Within r²SCAN, vacancy-mediated Sc diffusion in hexagonal AlCV2 [P6_3/mmc] (substitutional on the Al site, paired with V_Al) is found to have a magnetic moment of Sc in the lowest-energy state of 0 μB, a relaxation volume in the lowest-energy state of 5.7 Å3, a shortest Sc-V distance in the lowest-energy state of 2.77 angstrom and a shortest Sc-Al distance in the lowest-energy state of 2.91 angstrom.